{"formula": "Co₂Al₉(001)/fcc Co(111) interface", "xc": "r²SCAN+rVV10", "work of separation [J/m²]": 3.78, "shortest distance across [Å]": 2.26, "contact potential [eV]": -0.973}
{"formula": "I4/mmm Pt2Si(100) on C2/m Gd3BiO3(100)", "xc": "r²SCAN+rVV10", "shortest distance across [Å]": 1.75, "interface dipole [eV]": 2.29}
{"formula": "Fd-3m MgIn2S4(100) on P-3m1 AgScSe2(10-14)", "xc": "r²SCAN+rVV10", "work of separation [J/m²]": 0.613, "shortest distance across [Å]": 2.50, "interface dipole [eV]": 0.465}
{"formula": "PbTe(111)/Cs₂S₃(110) interface", "xc": "r²SCAN+rVV10", "work of separation [J/m²]": 0.406, "shortest distance across [Å]": 2.91, "interface dipole [eV]": 0.804}
{"formula": "Cmce BaSiN2(010) on Pnma YScO3(001), fit 2", "xc": "r²SCAN+rVV10 with HSE06 band edges", "valence offset (film less substrate) [eV]": 1.79, "conduction offset (film less substrate) [eV]": -0.379}
{"formula": "AlSb(100)/ZnIn₂Te₄(100) stack", "xc": "r²SCAN+rVV10 with HSE06 band edges", "valence offset (film less substrate) [eV]": 0.0423, "conduction offset (film less substrate) [eV]": 0.150}
{"formula": "BaO₂(001)/hexagonal Si₃N₄(101̄0) interface", "xc": "r²SCAN+rVV10", "work of separation [J/m²]": 1.89, "shortest distance across [Å]": 1.57, "interface dipole [eV]": -2.31}
{"formula": "Tl(0001)/hexagonal Si₃N₄(101̄0) interface, lattice match 2", "xc": "r²SCAN+rVV10", "remark": "this method failed a lab check: work of separation", "work of separation [J/m²]": 1.27}
{"formula": "Fm-3m Li2S(111) on Fd-3m Ge(111)", "xc": "r²SCAN+rVV10 with HSE06 band edges", "valence offset (film less substrate) [eV]": -1.35, "conduction offset (film less substrate) [eV]": 2.31}
{"formula": "hexagonal GaN(0001)A/MgCl₂(0001) stack, lattice match 2", "xc": "r²SCAN+rVV10 with HSE06 band edges", "valence offset (film less substrate) [eV]": 0.353, "conduction offset (film less substrate) [eV]": -3.45}
{"formula": "cubic GeTe(100)/Cu₂CdGeTe₄(001) interface", "xc": "r²SCAN+rVV10", "work of separation [J/m²]": 0.517, "shortest distance across [Å]": 2.62, "interface dipole [eV]": -0.00428}
{"formula": "Lu on GaP(110)", "xc": "r²SCAN with HSE06 band edges", "remark": "this method failed a lab check: a barrier's change between two contacts on one III–V crystal; this method failed a lab check: a barrier's change between two nitrides or other such compounds on Si or Ge", "electron barrier [eV]": 1.06, "hole barrier [eV]": 1.17}
{"formula": "cubic CdS(110)/GaSb(110) stack", "xc": "r²SCAN+rVV10 with HSE06 band edges", "valence offset (film less substrate) [eV]": -1.93, "conduction offset (film less substrate) [eV]": -0.434}
{"formula": "Nb₃S₄(101̄0)/W₂C(010) interface", "xc": "r²SCAN+rVV10", "work of separation [J/m²]": 2.44, "shortest distance across [Å]": 2.16}
{"formula": "palladium in copper at 750 K", "xc": "DFT (r2SCAN)", "free energy of segregation to grain boundaries [eV]": -0.184, "segregation energy at the deepest site [eV]": -0.374, "volume added per dissolved atom [Å³]": 4.03}
{"formula": "Mo0.25W0.75Se2 on PtSe2", "xc": "HSE06 with r²SCAN's spin-orbit shift", "computed lower sheet's gap [eV]": 1.74, "computed upper sheet's gap [eV]": 1.74}